We ran harmonic transition-state theory on r²SCAN+rVV10//rev-vdW-DF2 on SiBr₂N(CH₃)₂* → N(CH₃)₂* + SiBr₂* on Si-terminated Mo₃Si(110) (remark: the same calculation in rev-vdW-DF2 missed its lab check on barriers) and found that its log10 of the rate constant of the forward reaction in s⁻¹ at 200 °C is 7.0, its log10 of the rate constant of the forward reaction in s⁻¹ at 300 °C is 8.2, its log10 of the rate constant of the forward reaction in s⁻¹ at 400 °C is 9.0 and its common logarithm of the rate constant of the back reaction in s⁻¹ per site, at 300 °C and unit coverages is 10.4.

We ran harmonic transition-state theory on optB88-vdW//rev-vdW-DF2 on the reaction Rh(CH2CHCHCH2)(Cp)* → Rh(CH2CHCHCH2)* + (Cp)* on Rh(211) (remark: the same calculation in rev-vdW-DF2 missed its lab check on barriers; no saddle, and the path may rise further) and found that its log10 of the rate constant of the forward reaction in s⁻¹ at 200 °C is 11.7, its log10 of the rate constant of the forward reaction in s⁻¹ at 300 °C is 11.9, its log10 of the rate constant of the forward reaction in s⁻¹ at 400 °C is 12.1, its common logarithm of the rate constant of the back reaction in s⁻¹ per site, at 300 °C and unit coverages is 1.9 and its log10 of the probability of reaction per surface impingement from the gas at 300 °C is 0.0.

We ran transition-state theory with Eckart tunneling on ωB97M-V//ωB97X-D3(BJ) on the gas-phase reaction MoO2Br2 + cyclo[OSiH2OSiH2] → MoO2(OSiH2OSiH2Br)Br (second reactant: a molecular model of a siloxane ring of two Si; surface modeled: silica) (remark: not checked against measurements; overstated, as the saddle lies below the reactants) and found that its log10(k_∞/cm³ molecule⁻¹ s⁻¹) at 100 °C is -14.5, its log10(k_∞/cm³ molecule⁻¹ s⁻¹) at 200 °C is -14.6, its log10(k_∞/cm³ molecule⁻¹ s⁻¹) at 300 °C is -14.6 and its log10(k_∞/cm³ molecule⁻¹ s⁻¹) at 400 °C is -14.6.

When a Ga atom (bonded to 4 O; to 5 O without the defect; 3.60 Å from the defect) at interstitial H (charge -1; as a hydroxyl; nearest metals Ga at 2.4 Å, In at 2.4 Å, Zn at 2.6 Å, In at 2.8 Å and In at 3.1 Å) in a-InGaZnO (In:Ga:Zn = 10:1:1) is calculated with r2SCAN (remark: not checked against measurements; a learned potential made the glass; metals trap two of the electrons, and in HSE06 such forms are almost never as stable as charge +1; includes a lasting rearrangement of the glass; without the cell's charged background, about 0.2 eV higher per unit of positive charge; with the core hole its sign may differ), the initial-state Ga 1s core-level binding energy shift relative to the Ga average in the defect-free film is 0.28 eV and the Ga 1s BE shift (initial state only, same atom, defective minus pristine) is 0.40 eV.

We ran r2SCAN on TaLiO₃ [R3c] (LiNbO3-type structure, in tension along [2-1-10], other stresses relaxed) and found that its energy relative to the unstrained structure at 10% tensile strain is 55.5 meV atom⁻¹, its energy relative to the unstrained structure at 12.5% tensile strain is 76.3 meV atom⁻¹ and its energy relative to the unstrained structure at 15% tensile strain is 96.8 meV atom⁻¹.

We ran r2SCAN on a Ga atom (neighbours O at 1.88, 1.92, 2.00, 2.01 and 2.03 Å; nearest metal Ga at 2.85 Å; 4.36 Å from the defect) at an O vacancy holding two H (charge +1; as H2; the missing O was bonded to 3 Ga; nearest metals Ga at 1.7 Å, Ga at 2.6 Å, Ga at 2.8 Å, Ga at 2.9 Å and Ga at 3.4 Å) in Ga-Zn-O in the amorphous phase (Ga:Zn at. ratio 5:1) (remark: a learned potential made the glass; this form is never the stable one in HSE06) and found that its s-orbital spin population in the atom's PAW sphere is 0.004 electrons, its p-orbital spin population in the atom's PAW sphere is 0.003 electrons and its d spin density integrated over the atom's PAW sphere is 0.001 electrons.

We ran PBE0-D3(BJ) on r²SCAN+rVV10 geometries on the reaction Si-CH3 + HCl → Si-Cl + CH4 of one molecule with one Si-CH3 bond in non-crystalline SiCN hydrogenated to 39 at.% H (cell formula Si₃₆N₂₂C₂₈H₅₄) (at one 1.86 Å bond picked as typical, with the attacked Si bonded to 2 N and 2 C, and the leaving C to 3 H and 1 Si at angles of 110°, 110° and 113° to the bond) (remark: the same calculation in r2SCAN+rVV10 missed its lab check on reaction energies; the glass is a bond-switching model) and found that its reaction energy (relative to the gas-phase molecule and pristine glass, by-product in the gas phase, negative if exothermic) is -1.25 eV.

We ran transition-state theory on rev-vdW-DF2//r²SCAN+rVV10 on the reaction MoOCl4 → MoOCl3* + Cl* at a full inhibitor layer of acetic acid (bound by AcOH → C2H3O* + O* + ½ H2; 3.9 per nm²) on Mo (110), bare (1.54 nm² cell, gas at 10 Pa) (remark: not checked against measurements; from a constrained structure, not a true saddle; with estimated vibrations) and found that its log10 k_fwd (k_fwd in s⁻¹, adsorbed reactant) at 400 °C is 12.8 and its log10 of the reaction probability per surface collision at 400 °C is 0.0.